First-principles data

According to DFT (LDA), AgAl8CuNi6 in Cmmm has a density of states N(E) averaged over approximately E_F ± 0.4 eV of 0.316 states/eV per atom. At the DFT (r2SCAN) level, a Ga-for-In substitution (Ga_In) in InSe2Ta in P-6m2 (25% Ga doping) shows a density of states N(E) averaged over approximately E_F ± 0.4 eV of 0.377 states/eV per atom. At the DFT-PBE level, a Ge-for-Si substitution (Ge_Si) (next to 3 Co, 1 Ni and 6 Si) in CoNi2Si6 in P-3m1 (substituted fraction x = 1/24) shows a density of states N(E) averaged over approximately E_F ± 0.4 eV of 0.212 states/eV per atom. According to DFT-PBE, Ni2AuIn3 in Cmmm (remark: doubtful: the average over energy may be far from the value at the Fermi level itself, and can even change the other way) has a density of states N(E) averaged over approximately E_F ± 0.4 eV of 0.481 states/eV per atom. According to DFT-PBEsol, a substitutional Cd dopant (Cd_Al) in aluminum (3.7% Cd doping) (remark: doubtful: the k-mesh, or the interpolation on it, may be too coarse) has a density of states N(E) averaged over approximately E_F ± 0.4 eV of 0.401 states/eV per atom. According to DFT-PBE, the neutral C self-interstitial (C_i) in tantalum monocarbide in P63mc (32 atoms/cell) has a density of states N(E) averaged over approximately E_F ± 0.4 eV of 0.340 states/eV per atom. According to revTPSS, Al3Ga3La2PdPt3 in P3m1 has a density of states N(E) averaged over approximately E_F ± 0.4 eV of 0.415 states/eV per atom. According to DFT (LDA), Ga4N3As in P3m1 has a density of states N(E) averaged over approximately E_F ± 0.4 eV of 0.133 states/eV per atom. According to revPBE, a Pb-for-In substitution (Pb_In) (site 5 of 5) in CuIn5Ni6 in Pmm2 (20% Pb doping) has a density of states N(E) averaged over approximately E_F ± 0.4 eV of 0.498 states/eV per atom. At the DFT-PBE level, platinum (remark: doubtful) shows a density of states N(E) averaged over approximately E_F ± 0.4 eV of 1.480 states/eV per atom. At the PBE+D3(BJ) level, Cd substituting for In (next to 1 P and 3 Sb) in In2PSb in R3m (12.5% Cd) shows a density of states N(E) averaged over approximately E_F ± 0.4 eV of 0.178 states/eV per atom. According to PBE+D3(BJ), a Ta-for-Hf substitution (Ta_Hf) (next to 5 S and 1 Se) in Hf2S2SeTe in Pm (substituted fraction x = 1/8) has a density of states N(E) averaged over approximately E_F ± 0.4 eV of 0.444 states/eV per atom. According to AM05, a Ga-for-Si substitution (Ga_Si) (site 2 of 2) in C2NbSi in P3m1 (25% Ga doping) has a density of states N(E) averaged over approximately E_F ± 0.4 eV of 0.282 states/eV per atom. At the rev-vdW-DF2 level, a neutral Cu interstitial (Cu_i) in Ge4SiSn3 in P-43m (32 atoms/cell) shows a density of states N(E) averaged over approximately E_F ± 0.4 eV of 0.150 states/eV per atom. According to revTPSS, a Ta-for-Ti substitution (Ta_Ti) in Ge2NbTi in Cmmm (12.5% Ta doping) has a density of states N(E) averaged over approximately E_F ± 0.4 eV of 0.551 states/eV per atom. According to DFT-PBE, hP12-WB2 in P63/mmc has a density of states N(E) averaged over approximately E_F ± 0.4 eV of 0.286 states/eV per atom.